Calculated properties

rhombohedral KCuTi2S4 in R-3m, No. 166, NSP calculation by DFT-r2SCAN -> enthalpy of formation -1.30 eV atom⁻¹